compound  symmetry  functional  E<sub>form</sub> [eV per atom]
tetragonal aluminum bismuth oxide AlBiO<sub>4</sub>  I-4, tetragonal  PBEsol  -1.5
VSn2S2Se4  Cm  PBE+D3(BJ)  -0.5